{"compound": "AlLaBi2O6", "space_group": "No. 146", "method": "HSE06", "E_form [eV/atom]": -2.1}
{"compound": "Rb2SrCr2O8", "space_group": "R-3m", "method": "r2SCAN", "E_form [eV/atom]": -2.3}